With DFT (r2SCAN), we obtain for RbAu3S2 (P-3m1) a bulk modulus of 14 GPa.
With DFT (r2SCAN), we obtain for Hf2ZrB2C2 (R3m) a shear modulus of 205 GPa and a Young's modulus of 480 GPa.
Calculations on LuNbO3 (Pnma) with DFT (r2SCAN) yield a calculated Kane energy of the transition across the least direct gap of 0.00 eV.
Calculations on TaNiIr (Pnma) with DFT (r2SCAN) yield a net magnetic moment of 0.00 μB per atom.
Calculations on Mg4HfN4 (P-3m1) with DFT (r2SCAN) yield a density of 4.90 g/cm³, an energy above competing phases of 252 meV/atom, a cohesive energy of 4.60 eV/atom and a states at Fermi level of 0.25 per eV per atom.
With hybrid DFT (HSE06), we obtain for Mg5Bi2Sb8 (I4_122) a calculated band gap of 1.17 eV.
Calculations on CsVSe2 (P-1) with DFT (r2SCAN) yield a net magnetic moment of 0.00 μB per atom.
With G0W0 with the Bethe-Salpeter equation (from r2SCAN), we obtain for CaHgTi2O6 (I-42m) (remark: estimated for the indirect exciton, with the direct one at 2.63 eV) a calculated optical gap by G0W0 and the Bethe-Salpeter equation of 2.53 eV.
Calculations on TaAlSi (Cmcm) with DFT (r2SCAN) yield a density of 8.57 g/cm³, an energy above competing phases of 93 meV/atom, a cohesive energy of 5.74 eV/atom and a states at Fermi level of 0.21 per eV per atom.
With DD-r2SCANH with spin-orbit coupling, we obtain for Cu2O (Pn-3m) a calculated band gap of 1.75 eV. In the lab, it shows a band gap of 2.2 eV (cuprite).
With r2SCAN+rVV10, we obtain for Ag2Hg (Immm) a shear modulus of 22 GPa and a Young's modulus of 62 GPa.
Calculations on KCa2ScO4 (Cmmm) (temperature: 300, grain: 20) with Boltzmann equation in PET-MAD, on a structure that the potential relaxed and DFT didn't yield a share of the lattice thermal conductivity that is tunnelling between modes at 300 K by the Boltzmann equation in a learned potential of 5.68 %, a share of the heat-carrying phonons' scattering that is by four-phonon collisions at 300 K by the Boltzmann equation in a learned potential of 6.1 %, a free path beyond which half of the heat is carried at 300 K by the Boltzmann equation in a learned potential of 18.7 nm, a lattice thermal conductivity along a at 300 K by the Boltzmann equation in a learned potential of 7.68 W/(m K), a lattice thermal conductivity along b at 300 K by the Boltzmann equation in a learned potential of 7.92 W/(m K) and a lattice thermal conductivity along c at 300 K by the Boltzmann equation in a learned potential of 9.83 W/(m K).
Calculations on Pa2CdC (P6_3/mmc) with DFT (PBEsol) yield a density of 12.20 g/cm³, an energy above competing phases of 45 meV/atom and a states at Fermi level of 1.25 per eV per atom.
With r2SCAN+rVV10, we obtain for CaGe4Se5 (P1) a calculated band gap of 0.97 eV.
Calculations on SrPb3Se4 (Pm-3m) (temperature: 900, bands: hse06, carriers: electrons, doping: 19) with strained cells' stresses (r2SCAN+rVV10) yield a longitudinal modulus, as AMSET was given it of 91 GPa.
With r2SCAN+U, we obtain for Hg2Ni3O8 (C2/m) a shear modulus of 47 GPa and a Young's modulus of 129 GPa.
With r2SCAN+rVV10, we obtain for BeCl2 (P-4m2) a density of 2.28 g/cm³, an energy above competing phases of 29 meV/atom and a cohesive energy of 3.85 eV/atom. As measured, BeCl2 (phase not stated) has a density of 1.899 g/cm³ (298 K) and a cohesive energy of 258.9 kcal/mol.
Calculations on Li8O(O2)3 (P-6m2) with DFT (r2SCAN) yield a calculated band gap of 2.99 eV.
With DFT (r2SCAN), we obtain for the (112) surface of NiPtS2 (I4122) (no spin) an ionization potential of 5.43 eV.
With r2SCAN+U, we obtain for LuNiO3 (P2_1/c) a shear modulus of 92 GPa and a Young's modulus of 239 GPa.
With DFT (r2SCAN), we obtain for a (111) slab of Cu2ZnSiTeS3 (Cm) a surface energy of 0.46 J/m².
With DFT (r2SCAN), we obtain for Rb4Pt3S5 (R-3) (temperature: 300) a lattice thermal conductivity in its best direction at 300 K by the Boltzmann equation in r2SCAN of 0.58 W/(m K), a mean lattice thermal conductivity with one isotope of each element at 300 K by the Boltzmann equation in r2SCAN of 0.47 W/(m K), a share of the heat-carrying phonons' scattering that is by four-phonon collisions at 300 K by the Boltzmann equation in r2SCAN of 9.7 %, a free path beyond which half of the heat is carried at 300 K by the Boltzmann equation in r2SCAN of 13.9 nm, a lattice thermal conductivity along a at 300 K by the Boltzmann equation in r2SCAN of 0.58 W/(m K) and a lattice thermal conductivity along b at 300 K by the Boltzmann equation in r2SCAN of 0.58 W/(m K).
Calculations on Ga2Al5 (P-3m1) with DFT (r2SCAN) yield a formation energy of 0.03 eV per atom.
Calculations on Sr2Pb (Fm-3m) (temperature: 300) with DFT (r2SCAN) yield a lattice thermal conductivity along c at 300 K by the Boltzmann equation in r2SCAN of 2.79 W/(m K).
Calculations on LiAgCdSnSe2S2 (C2) (temperature: 300) with DFT (r2SCAN) yield a lattice thermal conductivity along c at 300 K by the Boltzmann equation in r2SCAN of 1.87 W/(m K).
Calculations on WMo3S8 (P6_3/mmc) with r2SCAN+rVV10 yield a lattice thermal conductivity along a at 300 K by the Boltzmann equation in r2SCAN of 63.59 W/(m K), a lattice thermal conductivity along b at 300 K by the Boltzmann equation in r2SCAN of 63.59 W/(m K), a lattice thermal conductivity along c at 300 K by the Boltzmann equation in r2SCAN of 2.28 W/(m K), a free path beyond which half of the heat is carried at 300 K by the Boltzmann equation in r2SCAN of 202.3 nm, a mean lattice thermal conductivity with one isotope of each element at 300 K by the Boltzmann equation in r2SCAN of 46.97 W/(m K) and a share of the heat-carrying phonons' scattering that is by four-phonon collisions at 300 K by the Boltzmann equation in r2SCAN of 1.4 %.
With DFT (r2SCAN), we obtain for Na4Al2TaNbO10 (Pm) a formation energy of -2.79 eV per atom.
Calculations on Cs3WPTe3 (Pnma) with r2SCAN+rVV10 yield a formation energy of -0.73 eV per atom.
Calculations on TmCoC2 (Amm2) with DFT (r2SCAN) yield a share of the positive part of the expansion at 300 K that modes with a negative Grüneisen parameter cancel, by r2SCAN of 0.00 % and a mean linear thermal expansion at 300 K in the full quasi-harmonic approximation by r2SCAN of 7.4 10⁻⁶/K.
With DFT (r2SCAN), we obtain for CaPb2WO6 (Pa-3) a density of 8.19 g/cm³ and a cohesive energy of 5.43 eV/atom.
Calculations on LiCrO2 (Pnma) (temperature: 300, grain: 20) with Boltzmann equation in r2SCAN+rVV10 (remark: without scattering by spins) yield a mean lattice thermal conductivity at 300 K by the Boltzmann equation in r2SCAN of 15.98 W/(m K), a lattice thermal conductivity in its worst direction at 300 K by the Boltzmann equation in r2SCAN of 12.94 W/(m K), a ratio of the best direction's lattice thermal conductivity to the worst's at 300 K by the Boltzmann equation in r2SCAN of 1.65 and a mean lattice thermal conductivity in r2SCAN with dispersion forces at 300 K in grains of 20 nm of 7.1 W/(m K).
Calculations on PbBiNiVO6 (R3) with r2SCAN+U yield a calculated band gap of 1.44 eV.